Ge3Si3N8 in C2 by DFT (LDA) (remark: doubtful: it includes the strain energy of another functional's geometry) → formation energy -0.90 eV/atom